Crystal & Space group & Case & Theory & Result \\
\hline
PdTeSe & #156 & - & DFT-r2SCAN & DOS near E$_{F}$ (about ±0.4 eV) 0.406 states/eV per atom \\
AlBN$_{2}$ & #156 & (11$\bar{2}$0) face, slab thickness = 8.6 Å & DFT-r2SCAN & ionization energy 5.3 eV \\
CdSrGeTe$_{4}$ & #111 & - & DFT-PBE & lattice parameter along the a axis 8.396 Å; lattice constant c 6.986 Å; crystallographic density D$_{x}$ 5.280 g cm⁻³; average nearest-neighbor distance 2.801 Å; shortest interatomic distance d$_{min}$ 2.640 Å \\
orthorhombic MgSiN2 & Pna21 & neutral Mg vacancy, 32-atom cell, from the pure elements & PET-OMat-S (machine-learned potential) & formation energy E$_{f}$ 5.9 eV \\